Simulation summary

| Crystal | Theory | Remark | Result |
|---|---|---|---|
| one Re atom on defect-free freestanding single-layer 1H-WS2 | rev-vdW-DF2 on r2SCAN+rVV10 geometries | the same calculation in r2SCAN+rVV10 missed its lab check; a second code binds it more weakly | energy relative to the free atom (at the transition state for passing through) 0.83 eV |
| one Ru atom on free-standing monolayer h-BN with a four-atom hole (one N and its three neighbours) whose 6 rim atoms each carry one H | HSE06+rVV10 on r2SCAN+rVV10 geometries | the same calculation in r2SCAN+rVV10 missed its lab check | energy relative to the free atom (at the transition state for passing through) 0.18 eV; energy relative to an adatom on the pristine sheet (at the transition state for passing through) 0.99 eV |